When a sheet of BiSbTe3 is calculated with HSE03, the conduction band minimum below the vacuum level is 4.27 eV.

We ran DFT-PBEsol on Cs$_{2}$HfS$_{3}$ (P2$_{1}$/m, no. 11) and found that its minimum atomic pair distance r$_{min}$ is 2.394 Å.